First-principles data

## Sc3Rb2CuO6 in C2/m, no. 12
SevenNet-l3i5 (machine-learned potential) results
remark: doubtful: the cell and its end members may not have kept one structure
excess enthalpy over a mechanical mixture of R-3m ScCuO2 and R-3m ScRbO2: 135.6 meV/atom

## Sc3RbCu2O6 in C2/m, no. 12
rSCAN results
remark: doubtful: it includes the strain energy of another functional's geometry
excess enthalpy over a mechanical mixture of R-3m ScCuO2 and R-3m ScRbO2: 140.4 meV/atom